Simulation summary

We ran r2SCAN+D3(BJ)-ATM on Y3Sc7 [C2/m] and found that its DOS near E_F (about ±0.2 eV) is 1.833 states/eV per atom. When a neutral Fe vacancy (next to 2 Co, 2 Fe, 6 Ni and 2 Pt) in Fe3CoPtNi3 [Fmmm] (32-atom cell, from the pure elements) is calculated with HSE06 (remark: doubtful: it includes the strain energy of another functional's geometry), the formation energy E_f is 1.50 eV. When a Cl(O) center in Cu2LaLuO2Se2 [P4mm, No. 99] (sublattice concentration 1/8) is calculated with SevenNet-l3i5 (machine-learned potential), the energy of substitution is 3.56 eV. We ran TM on the (010) face of PbSSeSn [P21/m, No. 11] (6.3 Å thick film) (remark: doubtful: it includes the strain energy of another functional's geometry) and found that its γ_surf is 0.45 J m-2. When the (100) surface of LaGa2Al4 [Cmmm] (10.6 Å film) is calculated with LDA, the DOS near E_F (about ±0.2 eV) is 0.437 states/eV per atom. When a (100) slab of CaCo2Si2 (roughly 10 Å in thickness, outermost Co sites occupied by Zn) is calculated with HSE06, the DOS near E_F (about ±0.2 eV) is 0.379 states/eV per atom. When the (100) face of HfPtRuSi2 [I-4m2, No. 119] (5.9 Å thick film) is calculated with PBEsol, the computed electronic band gap is 0.00 eV. When Ag substituting for Nb in Nb3S4 [P63/m] (1 in 12) is calculated with HSE06, the energy of substitution is 3.35 eV. When the (110) surface of TiTaMoRh [F-43m] (11.1 Å film) is calculated with MGGAC, the DOS near E_F (about ±0.2 eV) is 0.612 states/eV per atom. We ran LDA on AgGaP2S6 [C2, No. 5] and found that its electron effective mass m* is 0.32 m₀. We ran r2SCAN on MoNb4Ta2W5 [Cm, No. 8] and found that its V/N is 16.8 Å3/atom. When ordered Mn2CoSi0.25Ge0.75 [P-43m, No. 215] is calculated with r2SCAN, the net spin moment is 2.22 Bohr magnetons per atom. When a (100) slab of Al2HfTi2 (thickness ≈ 7 Å, indices referred to the ordered cell, Mg substituted for the outermost Al) is calculated with HSE06 (remark: doubtful), the work function Φ is 3.77 eV. We ran vdW-DF-cx on CoNi5 [P2/m, No. 10] and found that its computed electronic band gap is 0.00 eV. We ran HSE06 on the (100) face of AgITe [C2/m, No. 12] (10.9 Å thick film) and found that its computed smallest direct gap is 0.972 eV. When a V(Ni)^{×} center (site 2 of 2) in CuGeNi6 [P-6m2, No. 187] (24 atoms per supercell) is calculated with PBEsol, the DOS near E_F (about ±0.4 eV) is 1.298 states/eV per atom, the DOS spin polarization near E_F is -23.91 % and the largest local spin magnetic moment μ_spin is 0.293 μB.